Calculated properties

formula & space group & case & functional & remark & result \\
\hline
O1 Si6 & P$\bar{3}$1c, No. 163 & using the Ge$_{6}$O cell parameters & PBEsol & - & average nearest-neighbor distance 2.412 Å; d$_{avg}$ (Si site to first-shell neighbours) 2.412 Å \\
Li2TaNbO6 & C2 & +1% uniaxial strain along [010] & PBE & - & d$_{max}$ from Nb to its first coordination shell 2.080 Å; average transverse strain -0.072 % \\
GaS & - & sheet, +3.6% biaxial strain in its plane & PBE0 & - & computed lowest direct bandgap 3.059 eV \\
Ba2La2MnO6 & I4/mmm & -1.5% uniaxial strain along [110] & PBEsol & - & maximum site-projected spin moment 3.416 Bohr magnetons; E$_{strain}$ 1.653 meV/atom; uniaxial stress (+ tensile, − compressive) -2.059 GPa \\
N1 Nb1 Ta1 & P4/nmm, No. 129 & - & PBE+SOC & - & D(E) averaged from about 0.2 eV below to about 0.2 eV above E$_{F}$ 0.575 states/eV per atom \\
Hg2SSe & P3m1 & - & PBE & - & crystal density 7.348 g/cm³; average nearest-neighbor distance 2.632 Å; cell parameter a 4.338 Å; unit cell dimension c 7.103 Å; Hg-site bond length averaged over the 4 nearest neighbours 2.660 Å \\
Al1 Ga1 N1 Sb1 & Pmm2, No. 25 & - & r2SCAN & - & ΔH$_{f}$ -0.20 eV atom⁻¹ \\
Bi1 H2 I1 Na2 & Pm, No. 6 & - & HSE06@PBE & - & computed lowest direct bandgap 1.658 eV \\
BiSbTe4 & P-6m2 & - & PBE+D3(BJ) & doubtful: it includes the strain energy of another functional's geometry & ΔH$_{f}$ 0.06 eV atom⁻¹ \\
ilmenite NaSbO3 & R-3 & -1% biaxial strain in the (0001) plane & LDA & doubtful & directional harmonic mean hole mass ⟨1/m$_{h}$*⟩⁻¹ 4.583 m_0 \\
Au2In & P63/mmc & - & PBEsol & without LO-TO splitting & highest phonon wavenumber at q = 0 (without LO–TO splitting) 152 cm⁻¹ \\
As1 Ge1 Ni1 & F$\bar{4}$3m, No. 216 & - & LDA (VWN) & - & D(E) averaged from about 0.2 eV below to about 0.2 eV above E$_{F}$ 0.571 states/eV per atom; average electron speed at the Fermi level 6.277 10⁵ m/s \\
Ca2 O6 Sn1 Zr1 & Pmm2, No. 25 & - & revPBE & - & computed lowest direct bandgap 3.046 eV \\
ordered In$_{0.25}$Ga$_{0.75}$N & Amm2, No. 38 & biaxially strained by -1.5% in the (010) plane, cell otherwise fixed & PET-OMat-S+D3(BJ) (machine-learned potential) & - & E$_{strain}$ 6.798 meV/atom; mean biaxial stress (tension positive) -6.021 GPa \\
ordered ZnS$_{0.5}$Se$_{0.5}$ & P3m1, No. 156 & -1.6% biaxial strain parallel to (0001) & r2SCAN & - & mean atomic volume 20.6 Å3/atom \\
Hf1 O4 Sn1 & Cmmm, No. 65 & +0.8% biaxial strain parallel to (001) & CHGNet 0.3.0+D3(BJ) (machine-learned potential) & - & E$_{strain}$ 1.373 meV/atom; mean biaxial stress (tension positive) 2.106 GPa \\